Calculated properties

[DFT (LDA)] TaSn₃S₂Se₆ [P2/m, no. 10] (remark: doubtful: it includes the strain energy of another functional's geometry): energy of formation = -0.47 eV per atom
[DFT (LDA)] zinc-blende GaP, Co incorporated on the Ga sublattice (CoGa), 1 in every 27 substituted (remark: doubtful): net spin moment of the cell = 0.250 μB, largest spin moment on one atom = 0.172 μB
[optB88-vdW] AlB2-type YB2 [P6/mmm]: density of states within about 0.4 eV of the Fermi level = 0.338 states/eV per atom
[DFT-r2SCAN] RhAgP₂O₈ [C2/m, no. 12]: density of states within about 0.4 eV of the Fermi level = 0.429 states/eV per atom, spin polarisation near the Fermi level = -21.86 %, largest spin moment on one atom = 0.439 μB